Calculations on a surface Si atom (bonded to 4 N; 0.6 Å below the adsorbate-free surface's top heavy atom) beside reacted NF3 (split into N (on N) and 3 × F (on Si)) on clean β-Si3N4(0001) surface (adsorbed at an areal density of 0.67/nm²) with r2SCAN+rVV10 (remark: the surface is metastable, as it has a lower form; other products may be lower) yield a shortest bond length Si-N of 1.69 Å and a longest bond length Si-N of 1.90 Å.